subsurface interstitial F under the Al-terminated RuAl(100) surface, the most weakly bound atom of an adsorbed layer of 5.6 F atoms/nm² (4 per cell), with the others left on the surface, most stable site 2.15 to 4.3 Å deep by rev-vdW-DF2 => largest atomic displacement in the host lattice caused by all the cell's fluorine atoms together 0.43 Å, lattice distortion energy of the host per cell, induced by all F atoms together 2.53 eV
tetragonal IrO2 [P42/mnm, No. 136], vacancy-mediated Ag diffusion, on the Ir sublattice, in a pair with one Ir vacancy by RPBE on r²SCAN geometries (remark: not checked against measurements; a structure wasn't relaxed in its final electronic state; activation energies built on it missed their lab check) => migration barrier Em (∥ [001]) 4.00 eV, upper bound on the migration barrier for three-dimensional diffusion 4.14 eV, energy of the highest solute–vacancy exchange transition state above the lowest-energy solute–vacancy pair 4.00 eV
SiF3-N(SiH3)2 + HF reaction in water (Si–N bond breaking, silicon nitride cluster model), plus 6 explicit H2O, etchant conc. 1 M, proceeding associatively by LC-ωPBE-D3(BJ)/SMD//B3LYP-D4 (remark: this method missed its lab check) => relative Gibbs energy of intermediate 1 (adduct, 25 °C, separated reactants = 0) -9.0 kJ mol⁻¹, ΔG‡(TS2) with respect to the separated reactants for Si–O bond formation at 25 °C 24.8 kJ mol⁻¹, ΔG of the second intermediate vs. separated reactants (adduct, 25 °C) 17.2 kJ mol⁻¹, G(TS3, 2 H transfers) − ΣG(isolated reactants) at 25 °C 15.3 kJ mol⁻¹, Gibbs energy of the third reaction intermediate (adduct) minus the summed Gibbs energies of the individual reactants at 25 °C -29.1 kJ mol⁻¹, ΔG(TS4) vs. separated reactants (H transfer, 25 °C) -22.6 kJ mol⁻¹
glassy HfAl2O5, one Kr atom, energetically preferred site in one glass model, centered 0.84 Å from the nearest atom of the unperturbed network, closest approach Kr–O at 2.70 Å by r²SCAN on r²SCAN+rVV10 geometries (remark: not checked against measurements; a learned potential made the glass; bonds of the glass change) => solution energy E_sol (gas-phase reference, negative = bound) 1.85 eV
Si-O bond hydrolysis of SiF3-OH with H3PO4 assistance in aqueous medium, plus 3 explicit H2O, etchant conc. 1 M, proceeding associatively by ωB97M-V/C-PCM//B3LYP-D4 (remark: this method missed its lab check; the change with temperature is unreliable) => log10 of the per-bond transition state theory rate in s⁻¹ at 80 °C in 1 M etchant 3.8, log10 of the per-bond transition state theory rate in s⁻¹ at 160 °C in 1 M etchant 3.5
reaction RhCp(CO)2* → Rh(cyclo[CCHCHCHCH])(CO)2* + H* on Rh(211) precovered with 1.7 (Cp) per nm², in-plane cell area 1.78 nm² by harmonic transition-state theory on RPBE//rev-vdW-DF2 (remark: the layer rearranges into a higher form than its reference, and a lower one may exist; the search may have missed a lower arrangement of the layer; the barrier may be too low, as DFT didn't follow the whole path; DFT didn't follow the whole path; the saddle is mainly another motion than the bond's breaking; may be too fast, as any rise to the separated fragments isn't counted) => log10(sr) at 300 °C, with sr the reactive sticking coefficient without blocking by the layer -0.7
amorphous oxide with a metal composition of In:Ga:Zn = 1:4:1, Ga atom (bonded to 5 O at 1.85 to 2.06 Å), defect-free quenched configuration #8 by HSE06 on r²SCAN geometries (remark: such values missed their lab check; a learned potential made the glass) => ⁷¹Ga QCC (C_Q) -21.2 MHz
substitutional Au at the Σ5(310)[001] symmetric tilt grain boundary in fcc Cu, 1 Au per 0.20 nm² of GB, tension ⊥ GB, 0 K, fixed lateral cell, 40-site bicrystal, min. lateral size 3.6 Å, GB–GB distance 12 Å, ε = 0 at the clean bicrystal's length by r²SCAN => maximally elongated Cu–Cu bond length at maximum stress 3.52 Å, radius of the largest void, to the nearest nucleus, at the highest stress 2.3 Å, greatest lateral slip between neighboring atoms at the critical strain (peak stress) 0.6 Å
amorphous oxide with a metal composition of In:Ga:Zn = 3:1:1, O atom (bonded to 4 In at 2.08 to 2.28 Å), defect-free quenched configuration #8 by r²SCAN (remark: such values missed their lab check; a learned potential made the glass) => nuclear quadrupole coupling constant C_Q of ¹⁷O -1.17 MHz, electric field gradient asymmetry parameter 0.66
an SnS-type monolayer of SnTe, at +4% strain along the zigzag axis with the other axis held, in a form that is relaxed from a start with the two planes slid opposite ways, and the metals close together between the chalcogens, on the polar form's lattice by PBEsol (remark: not checked against measurements; the gap closes, so it's sensitive to the k-mesh; it has no polar well) => relative energy (polar phase set to zero) 322.13 meV per 4-atom cell
pristine Mo(110), band of the antisymmetric deformation of CH3 bonded to three Mo (mixed with the umbrella of CH3 bonded to three Mo; the lower in wavenumber of 2 such; one mode per cell) at the reacting site after the step AlMe2(OiPr) → AlMe(OiPr)* + Me*, in-plane cell area of 1.1 nm² by r²SCAN+rVV10 (remark: such values missed their lab check in r2SCAN+rVV10; the product may have lower forms) => harmonic vibrational wavenumber ν̃ 1294 cm⁻¹, harmonic frequency of the deuterated isotopologue (D replacing H) 953 cm⁻¹
cleavage of the Si–Si bond in the Si cluster model Si(SiH3)(OH)2-SiH3 by aqueous OH⁻, plus 4 explicit H2O, etchant conc. 1 M, proceeding associatively by PBE0-D3(BJ)/SMD//B3LYP-D4 (remark: this method missed its lab check; in ωB97M-V/SMD it lies below a neighboring minimum, so is no barrier from that side) => ΔG_TS2 (Si-Si breaking, T = 25 °C, relative to the free reactants) 15.6 kJ mol⁻¹